Simulation summary

compound & space group & functional & calculated band gap [eV] \\
\hline
TaNbRe₂Si₈ & P1̄ & DFT-PBE & 0.00 \\